Task: estimate the r2SCAN with spin–orbit coupling result for YbAtF [P4/nmm, #129].
Answer: hole-band spin splitting 0.00 meV, k-linear spin-splitting coefficient of the valence band 0.00 eV Å, SOC-induced conduction-band spin splitting 0.00 meV and CB spin-splitting coefficient α 0.00 eV Å

Q: What does r2SCAN with spin–orbit coupling give for Ba₆Ti₂Nb₁₀Si₈O₅₁ [P1, #1]?
A: The hole-band spin splitting is 1 meV and the SOC-induced conduction-band spin splitting is 0.00 meV.